DFT results

SiO2, (001) film, about 9 Å thick, with Se for the outermost O
functional: HSE06@PBE
VBM depth below vacuum: 7.21 eV

Cu2Sb-type MnAlGe(100) slab, 9.6 Å film
functional: PET-OMat-S (machine-learned potential)
γ_surf: 1.33 J m-2

TiN(110) slab, 8.9 Å film
functional: GGA-PBEsol
N(EF): 0.374 states/eV per atom

zinc-blende SnGe(110) slab, 11.0 Å film, hydrogen-capped
functional: GGA-PBE
conduction band minimum below the vacuum level: 4.16 eV

tetragonal TaVC₂(110) slab [P4/mmm], 4.4 Å film
functional: GGA-PBE
density of states N(E) averaged over approximately EF ± 0.2 eV: 0.493 states/eV per atom

simple hexagonal Sn
functional: GGA-PBE
cell length a: 3.253 angstrom
lattice parameter c: 3.072 angstrom
mass per unit volume: 7.001 g/cc
mean nearest-neighbour (NN) spacing: 3.072 angstrom
shortest interatomic distance: 3.072 angstrom
expt.: Sn (β (white, body-centred tetragonal), I41/amd): density = 7.29 g/cm³

orthorhombic GeSc₂SeTe₃ [Imm2]
functional: PET-OMAD-S (machine-learned potential)
formation energy from the elements: -0.90 eV atom⁻¹

trigonal Zn₃S₂Se [P3m1], In replacing Zn (InZn) (site 6 of 6), 1 in 18
functional: DFT-LDA
remark: doubtful: the moment doesn't fit the electron count, so bands are partly filled on this k-mesh
total magnetization of the cell: 0.867 μB
largest atomic spin magnetic moment: 0.137 μB